DFT results

Formula & Method & Remark & Energy of a surface-bond-breaking form relative to the ground-state intact form [eV] \\
\hline
Al_4 cluster on α-cristobalite SiO$_2$(101) (2.4 OSiMe3/nm², 2.4 OH/nm²) & r2SCAN+rVV10 & this method missed its lab check; reactions weren't searched for, so a lower one may exist & -1.75 \\